First-principles data

We ran r2SCAN meta-GGA on ZrNbC2 [I4_1/amd, No. 141] and found that its width of the hyperbolic range of photon energy is 0.00 eV, its chroma C* is 9, its lightness L* is 62, its redness a* is 0.00, its yellowness b* is -9 and its least plasma energy over polarisations is 4.20 eV.
We ran r2SCAN meta-GGA on V-phase Sc2AlSi2 and found that its phonon-limited resistivity at 300 K along the best direction in r2SCAN, with any correction for spin-orbit coupling is 23.84 μΩ cm.
We ran r2SCAN+U on CuFeGa4O8 [I-4m2, No. 119] and found that its formation energy is -1.86 eV/atom.
When a (100) slab of barium squarate [I4/mcm, No. 140] is calculated with r2SCAN+rVV10, the surface energy is 0.44 J/m2.
In the lab, Ca5Al2Sb6 (Pbam) shows a density of 4.31 g/cm³ (theoretical density from unit cell). When Ca5Al2Sb6 [Pbam] is calculated with r2SCAN+rVV10, the density is 4.35 g/cm³, the energy above competing phases is -20 meV/atom and the cohesive energy is 3.66 eV/atom.
When Ti2Co3Sn2 [R3m, No. 160] is calculated with r2SCAN+DMFT at 600 K with a fixed double counting, paramagnetic, from the conductivity under 0.5 eV, the plasma energy of the conductivity under 0.5 eV by DMFT is 1.92 eV.
We ran a photodiode's simulation (drift-diffusion, with HSE06's gap and AMSET on r2SCAN's bands) on BaGa2I6 [R3, No. 146] (wavelength: 400, thickness: 2000, diameter: 80, bias: 5, gap: HSE06, bands: semilocal) (remark: for evenly absorbed light, since the calculation absorbs none) and found that its photodiode bandwidth is 0.13 GHz and its saturation current density is 22.1 A/cm².
When CoPdSb2 [P-3m1, No. 164] is calculated with r2SCAN+rVV10, the formation energy is -0.23 eV/atom.
We ran r2SCAN meta-GGA on the (310) surface of Cd4ZnO5 [I-4] and found that its surface energy is 1.10 J/m2.
We ran r2SCAN meta-GGA on Ba3MgO [Pm-3m, No. 221] and found that its volume is 35.1 Å³/atom.
When BeZnSi2As4 [I-4, No. 82] is calculated with G0W0 with spin-orbit coupling, the calculated band gap is 1.88 eV.
We ran HSE06 hybrid DFT on Pb2Y2O7 [Fd-3m, No. 227] and found that its calculated least direct gap is 2.32 eV.